When an O atom (bonded to 2 In and 1 Ga; 2.79 Å from the defect) at interstitial H (charge +1; as a hydroxyl; nearest metals In at 2.3 Å, Ga at 2.4 Å, In at 2.5 Å, Ga at 2.6 Å and Ga at 2.9 Å) in am-InGaZnO4 is calculated with r2SCAN (remark: such values missed their lab check; a learned potential made the glass), the quadrupole coupling C_Q of ¹⁷O is 6.00 MHz and the field-gradient asymmetry η is 0.06.